DFT results

compound & symmetry & case & experimental value & functional & remark & work function [eV] \\
\hline
cubic zirconium carbide & - & (110) surface, 8.3 Å film & ZrC (Fm-3m): work function 3.8 eV & r2SCAN & - & 3.48 \\
Mo2 Nb1 & - & slab model of the (10-10) surface, about 12 Å thick ({211} on the underlying cubic axes), with W for the outermost Mo & - & PBEsol & - & 4.24 \\
Ti1 W4 & R-3m, No. 166 & (0001) surface, 13.8 Å film & - & PBE & - & 4.08 \\
Ge4 Ti1 V1 & F222, No. 22 & (110) surface, 6.5 Å film & - & PBE & - & 4.32 \\
S4 Sn1 V1 & P2/m, No. 10 & two-dimensional structure, 1 layer & - & PBE+D3(BJ) & - & 5.96 \\
tetragonal zirconium trialuminide & - & (100) surface, 8.0 Å film & ZrAl3 (phase not stated): work function 3.31 eV (1400 K, approximate) & PBEsol & - & 4.32 \\
Co3 Fe1 & P-6m2, No. 187 & (11-20) surface, 6.1 Å film & - & PBEsol & - & 4.46 \\
NiSb2Te4 & R-3m & sheet, 2 layers & - & vdW-DF-C09 & - & 4.20 \\
Al1 Cr1 Mo1 & I4mm, No. 107 & (110) surface, 4.4 Å film & - & PBE & doubtful & 4.69 \\
Mn3Ir & P63/mmc & (10-10) surface, 8.8 Å film & - & PBEsol & doubtful & 4.95 \\
N3 Nb1 Zr2 & P-3m1, No. 164 & (10-10) surface, 11.1 Å film & - & PBE & - & 3.77 \\
GeTe & - & Sb substituting for Ge in a sheet, 25% Sb & - & PBE & - & 3.66 \\
Fe & Fm-3m & (111) surface, 15.7 Å film & Fe (bcc, Im-3m): work function 4.81 eV (single crystal, (111) face, photoemission) & PBEsol & doubtful & 5.28 \\
NbWS4 & Pm & sheet, 1 layer & - & LDA+SOC & - & 6.14 \\
Mo1 S1 Te1 & R3m, No. 160 & two-dimensional structure, 2 layers & - & r2SCAN+D3(BJ) & doubtful & 5.97 \\
Cu3 Ni2 & I4/mmm, No. 139 & (110) surface, 3.5 Å film & - & PBE & - & 4.73 \\
O4 Pt1 Rh1 & Cmmm, No. 65 & (010) surface, 9.7 Å film & - & PBE & - & 6.60 \\
cobalt ditelluride (CoTe2) & - & slab model of the (010) surface, about 9 Å thick, with S for the outermost Te & - & PBE & - & 5.02 \\
L12 Pt3Mn & Pm-3m, No. 221 & (111) surface, 11.3 Å film & - & RPBE & - & 4.99 \\
Ti2CO & R-3m & (11-20) surface, 6.0 Å film & - & LDA & - & 3.62 \\
hcp copper & - & (0001) surface, 4.1 Å film & Cu (Fm-3m): work function 4.5 eV (approximate) & PBE & - & 4.41 \\
cadmium oxide (CdO) & - & slab model of the (001) surface, about 7 Å thick & - & PBEsol & doubtful & 5.00 \\
Mo2 Nb1 W1 & Cmm2, No. 35 & (010) surface, 4.5 Å film & - & r2SCAN+rVV10 & - & 4.60 \\
Co1 Si1 Ti1 & Pnma, No. 62 & (010) surface, 5.5 Å film & - & LDA & - & 4.45 \\